Calculated properties

Crystal; Symmetry; Case; Theory; Result
LaNi2Ir3; P6/mmm; -; r2SCAN; net magnetization 0.0 Bohr magnetons per atom
KTh2(AsO4)3; C2/c; -; r2SCAN; net magnetization 0.0 Bohr magnetons per atom
Nb2Ni5Cu; P4/mmm; (1 1 3) facet, no spin; r2SCAN; WF 4.6 eV
La7Sc; Cmmm; -; r2SCAN; "largest site-resolved magnetic moment 0.71 μ_B; saturation magnetization 0.00 T; absolute value of the spin polarization at EF 0.00 %; energy advantage of parallel spin alignment over the best alternative arrangement -31 meV per magnetic atom"
FeGa; P4/mmm; -; r2SCAN; net magnetization 0.0 Bohr magnetons per atom
LaNiSnH2; P63/mmc; (0001) facet, no spin; r2SCAN; surface energy per unit area 1.3 J m-2
UNbB2; Cmcm; no spin; r2SCAN; enthalpy of formation -0.3 eV per atom
Pd3S8; R-3; -; r2SCAN; cell volume per atom 18 Å^3/atom